Simulation summary

r2SCAN gives Zn15Ga in P-6m2 an absorption cross section per unit volume of a small sphere in water from 400 to 700 nm of 4.5 μm²/μm³ and an absorption cross section per unit volume of a small sphere in water from 700 to 1350 nm of 3.3 μm²/μm³.
r2SCAN gives Hf3PdPt2ZnIn2 in Amm2 an absorption cross section per unit volume of a small sphere in water from 400 to 700 nm of 12 μm²/μm³ and an absorption cross section per unit volume of a small sphere in water from 700 to 1350 nm of 4.5 μm²/μm³.
r2SCAN predicts that Zr2AlSi in Amm2 has an absorption cross section per unit volume of a small sphere in water from 400 to 700 nm of 14 μm²/μm³ and an absorption cross section per unit volume of a small sphere in water from 700 to 1350 nm of 5.9 μm²/μm³.
r2SCAN gives ZnAlB in P3m1 an absorption cross section per unit volume of a small sphere in water from 400 to 700 nm of 6.9 μm²/μm³ and an absorption cross section per unit volume of a small sphere in water from 700 to 1350 nm of 2.6 μm²/μm³.
r2SCAN gives Zr6Ru7Ga16 in Fm-3m an absorption cross section per unit volume of a small sphere in water from 400 to 700 nm of 20 μm²/μm³ and an absorption cross section per unit volume of a small sphere in water from 700 to 1350 nm of 4.9 μm²/μm³.
r2SCAN gives Ca6PdIn5 in Immm an absorption cross section per unit volume of a small sphere in water from 400 to 700 nm of 29 μm²/μm³ and an absorption cross section per unit volume of a small sphere in water from 700 to 1350 nm of 6.1 μm²/μm³.
r2SCAN gives YRuAl in Pnma an absorption cross section per unit volume of a small sphere in water from 400 to 700 nm of 13 μm²/μm³ and an absorption cross section per unit volume of a small sphere in water from 700 to 1350 nm of 4.1 μm²/μm³.
r2SCAN predicts that MnAl5 in P-62m has an absorption cross section per unit volume of a small sphere in water from 400 to 700 nm of 7.1 μm²/μm³ and an absorption cross section per unit volume of a small sphere in water from 700 to 1350 nm of 1.9 μm²/μm³.
r2SCAN predicts that Rh3PdSi2 in Pmc2_1 has an absorption cross section per unit volume of a small sphere in water from 400 to 700 nm of 17 μm²/μm³ and an absorption cross section per unit volume of a small sphere in water from 700 to 1350 nm of 5.1 μm²/μm³.
r²SCAN+rVV10 predicts that SbTe2Se6 in C2/m has an absorption cross section per unit volume of a small sphere in water from 400 to 700 nm of 6.5 μm²/μm³ and an absorption cross section per unit volume of a small sphere in water from 700 to 1350 nm of 1.5 μm²/μm³.
r2SCAN predicts that TiNbSn in P6_3/mmc has an absorption cross section per unit volume of a small sphere in water from 400 to 700 nm of 14 μm²/μm³ and an absorption cross section per unit volume of a small sphere in water from 700 to 1350 nm of 4.4 μm²/μm³.
r2SCAN predicts that Ag5Ga2Sn2 in P-1 has an absorption cross section per unit volume of a small sphere in water from 400 to 700 nm of 11 μm²/μm³ and an absorption cross section per unit volume of a small sphere in water from 700 to 1350 nm of 3.2 μm²/μm³.
r²SCAN+rVV10 predicts that BaAu2InS4 in I222 has an absorption cross section per unit volume of a small sphere in water from 400 to 700 nm of 5.8 μm²/μm³ and an absorption cross section per unit volume of a small sphere in water from 700 to 1350 nm of 7.7 μm²/μm³.
r2SCAN gives Ti2Nb8Rh in C2/m an absorption cross section per unit volume of a small sphere in water from 400 to 700 nm of 13 μm²/μm³ and an absorption cross section per unit volume of a small sphere in water from 700 to 1350 nm of 3.2 μm²/μm³.
r2SCAN predicts that LaNi4Pd in Cmmm has an absorption cross section per unit volume of a small sphere in water from 400 to 700 nm of 15 μm²/μm³ and an absorption cross section per unit volume of a small sphere in water from 700 to 1350 nm of 4.3 μm²/μm³.
r2SCAN gives Sr2Cu3AgP4 in P-4m2 an absorption cross section per unit volume of a small sphere in water from 400 to 700 nm of 16 μm²/μm³ and an absorption cross section per unit volume of a small sphere in water from 700 to 1350 nm of 11 μm²/μm³.
r2SCAN gives YMgIr in Pnma an absorption cross section per unit volume of a small sphere in water from 400 to 700 nm of 15 μm²/μm³ and an absorption cross section per unit volume of a small sphere in water from 700 to 1350 nm of 4.5 μm²/μm³.
r2SCAN predicts that Sc2Al3 in Fdd2 has an absorption cross section per unit volume of a small sphere in water from 400 to 700 nm of 18 μm²/μm³ and an absorption cross section per unit volume of a small sphere in water from 700 to 1350 nm of 5.0 μm²/μm³.
r²SCAN+rVV10 gives HfSnSe4 in P2/m an absorption cross section per unit volume of a small sphere in water from 400 to 700 nm of 8.8 μm²/μm³ and an absorption cross section per unit volume of a small sphere in water from 700 to 1350 nm of 2.0 μm²/μm³.
r2SCAN predicts that HoNiAl4 in Cmcm has an absorption cross section per unit volume of a small sphere in water from 400 to 700 nm of 12 μm²/μm³ and an absorption cross section per unit volume of a small sphere in water from 700 to 1350 nm of 4.6 μm²/μm³.
r2SCAN gives Sr6BiO8 in Fm-3m an absorption cross section per unit volume of a small sphere in water from 400 to 700 nm of 2.7 μm²/μm³ and an absorption cross section per unit volume of a small sphere in water from 700 to 1350 nm of 0.24 μm²/μm³.
r2SCAN gives BaMg9Zn2 in I4_1/amd an absorption cross section per unit volume of a small sphere in water from 400 to 700 nm of 9.8 μm²/μm³ and an absorption cross section per unit volume of a small sphere in water from 700 to 1350 nm of 2.4 μm²/μm³.
r2SCAN gives Sc5FeCu4 in P4/mmm an absorption cross section per unit volume of a small sphere in water from 400 to 700 nm of 25 μm²/μm³ and an absorption cross section per unit volume of a small sphere in water from 700 to 1350 nm of 8.8 μm²/μm³.
r²SCAN+rVV10 predicts that PbY5Te4 in I4/m has an absorption cross section per unit volume of a small sphere in water from 400 to 700 nm of 18 μm²/μm³ and an absorption cross section per unit volume of a small sphere in water from 700 to 1350 nm of 17 μm²/μm³.